Computed values

Calculations on K3PaV2Se6 (C2/m) with r2SCAN+rVV10 yield an electron density of states mass of 21 m_e, an effective density of conduction states at 300 K of 2.3e+21 per cm³, a distance to the next conduction band of its spin of 0.04 eV, a hole mass of 29 m_e, a hole density of states mass of 18 m_e and an effective density of valence states at 300 K of 1.9e+21 per cm³.
With r2SCAN+rVV10, we obtain for YHo₂Rb₃Se₆ (C2/m) an electron density of states mass of 1.3 m_e, an effective density of conduction states at 300 K of 3.8e+19 per cm³, a distance to the next conduction band of 0.35 eV, a hole mass of 0.73 m_e, a hole density of states mass of 1.4 m_e and an effective density of valence states at 300 K of 4.3e+19 per cm³.
Calculations on LiN₃H₈ (C222₁) with r2SCAN+rVV10 yield an electron density of states mass of 0.49 m_e, an effective density of conduction states at 300 K of 8.6e+18 per cm³, a distance to the next conduction band of 2.14 eV, a hole mass of 9.3 m_e, a hole density of states mass of 19 m_e and an effective density of valence states at 300 K of 2e+21 per cm³.
With r2SCAN+rVV10, we obtain for TlAg3HfS4 (P-43m) an electron density of states mass of 0.98 m_e, an effective density of conduction states at 300 K of 2.4e+19 per cm³, a distance to the next conduction band of 0.72 eV, a hole mass of 0.91 m_e, a hole density of states mass of 2.5 m_e and an effective density of valence states at 300 K of 9.7e+19 per cm³.
Calculations on C₂₀H₁₄S₂ (P1̄) with r2SCAN+rVV10 yield an electron density of states mass of 8.4 m_e, an effective density of conduction states at 300 K of 6.1e+20 per cm³, a distance to the next conduction band of 0.02 eV, a hole density of states mass of 15 m_e, an effective density of valence states at 300 K of 1.5e+21 per cm³ and a distance to the next valence band of 0.05 eV.
Calculations on PtCs₃H₅ (P4/mbm) with DFT (r2SCAN) yield an electron density of states mass of 1.5 m_e, an effective density of conduction states at 300 K of 4.7e+19 per cm³, a distance to the next conduction band of 0.00 eV, a hole mass of 0.80 m_e, a hole density of states mass of 0.76 m_e and an effective density of valence states at 300 K of 1.7e+19 per cm³.
With DFT (r2SCAN), we obtain for ZnCu₂F₈ (P2₁/c) an electron density of states mass of 2.6 m_e, an effective density of conduction states at 300 K of 1.1e+20 per cm³, a distance to the next conduction band of 0.00 eV, a hole mass of 4.6 m_e, a hole density of states mass of 15 m_e and an effective density of valence states at 300 K of 1.4e+21 per cm³.
With r2SCAN+U, we obtain for MnK₃F₆ (P2₁/c) an electron density of states mass of 11 m_e, an effective density of conduction states at 300 K of 9.2e+20 per cm³, a distance to the next conduction band of its spin of 0.00 eV, a distance to the conduction bottom of the other spin of 2.08 eV, a hole mass of 10 m_e and a hole density of states mass of 12 m_e.
Calculations on C₁₃H₁₂AgN₃S₂ (P1̄) with r2SCAN+rVV10 yield an electron density of states mass of 4.3 m_e, an effective density of conduction states at 300 K of 2.2e+20 per cm³, a distance to the next conduction band of 0.15 eV, a hole mass of 6.4 m_e, a hole density of states mass of 6.3 m_e and an effective density of valence states at 300 K of 4e+20 per cm³.
With r2SCAN+U, we obtain for SrLa3NiCoO8 (Pm) an electron density of states mass of 4.5 m_e, an effective density of conduction states at 300 K of 2.4e+20 per cm³, a distance to the next conduction band of its spin of 1.15 eV, a hole mass of 4.0 m_e, a hole density of states mass of 6.2 m_e and an effective density of valence states at 300 K of 3.8e+20 per cm³.
Calculations on Cr₂FeKO₈ (P3̄) with r2SCAN+U yield an electron density of states mass of 6.4 m_e, an effective density of conduction states at 300 K of 4.1e+20 per cm³, a distance to the next conduction band of its spin of 0.10 eV, a hole mass of 5.1 m_e, a hole density of states mass of 6.4 m_e and an effective density of valence states at 300 K of 4e+20 per cm³.
Calculations on MgCuGe₂O₆ (C2/c) with DFT (r2SCAN) yield an electron density of states mass of 7.2 m_e, an effective density of conduction states at 300 K of 4.9e+20 per cm³, a distance to the next conduction band of its spin of 1.55 eV, a hole mass of 4.7 m_e, a hole density of states mass of 5.2 m_e and an effective density of valence states at 300 K of 3e+20 per cm³.
Calculations on MnCd₂Rb₃Br₉ (P3̄m1) with r2SCAN+U+rVV10 yield an electron density of states mass of 0.23 m_e, an effective density of conduction states at 300 K of 2.8e+18 per cm³, a distance to the next conduction band of its spin of 1.70 eV, a hole mass of 0.66 m_e, a hole density of states mass of 1.4 m_e and an effective density of valence states at 300 K of 4.2e+19 per cm³.
With DFT (r2SCAN), we obtain for TmTbS₄ (Cm) an electron density of states mass of 0.56 m_e, an effective density of conduction states at 300 K of 1.1e+19 per cm³, a distance to the next conduction band of 1.23 eV, a hole mass of 1.2 m_e, a hole density of states mass of 2.9 m_e and an effective density of valence states at 300 K of 1.2e+20 per cm³.
Calculations on C₁₀H₁₀Cl₂N₆O (P1̄) with r2SCAN+rVV10 yield an electron density of states mass of 8.7 m_e, an effective density of conduction states at 300 K of 6.4e+20 per cm³, a distance to the next conduction band of 0.00 eV, a hole mass of 27 m_e, a hole density of states mass of 11 m_e and an effective density of valence states at 300 K of 8.7e+20 per cm³.
Calculations on AlK₃O₃ (C2/m) with DFT (r2SCAN) yield an electron density of states mass of 0.46 m_e, an effective density of conduction states at 300 K of 7.9e+18 per cm³, a distance to the next conduction band of 2.44 eV, a hole mass of 18 m_e, a hole density of states mass of 14 m_e and an effective density of valence states at 300 K of 1.3e+21 per cm³.